Calculations on arsenic incorporated on the nitrogen sublattice (AsN) in wurtzite gallium mononitride (P6_3mc, hexagonal) with HSE06 hybrid DFT (remark: shallow levels aren't counted) yield a q_max (most positive stable charge) of 1 e and a lowest charge at which the defect is stable of 0 e.
Calculations on F on O's site next to Hf on Si's site in α-quartz SiO2 (P3221) with HSE06 hybrid DFT (remark: shallow levels aren't counted) yield a q_max (most positive stable charge) of 1 e and a lowest charge at which the defect is stable of -1 e.
Calculations on Nb on Hf's site next to Sn on Hf's site in monoclinic HfO2 (P21/c) with HSE06 hybrid DFT (remark: shallow levels aren't counted) yield a q_max (most positive stable charge) of 1 e and a lowest charge at which the defect is stable of -3 e.
Calculations on Ca on Zr's site next to Sr on Zr's site in monoclinic ZrO2 (P21/c) with HSE06 hybrid DFT (remark: the host may rearrange around Ca_Zr–Sr_Zr(+1); a lower state of Ca_Zr–Sr_Zr(+1) may be missing; shallow levels aren't counted) yield a q_max (most positive stable charge) of 1 e.
With HSE06 hybrid DFT, we obtain for a carbon–gallium defect pair (C_i–Ga_Si) in 4H-carborundum (remark: shallow levels aren't counted) a q_max (most positive stable charge) of 1 e and a lowest charge at which the defect is stable of -1 e.
With HSE06 hybrid DFT, we obtain for Al on Si's site next to interstitial C in diamond cubic Si (Fd-3m) (remark: Al_Si–C_i(+1) can rearrange into a lower defect; Al_Si–C_i can rearrange into a lower defect; shallow levels aren't counted) a q_max (most positive stable charge) of 1 e.
Calculations on a hydrogen–zinc defect pair (H_i–Zn_Al) in wurtzite aluminium nitride (P6_3mc, hexagonal) with HSE06 hybrid DFT (remark: shallow levels aren't counted) yield a q_max (most positive stable charge) of 1 e and a lowest charge at which the defect is stable of -2 e.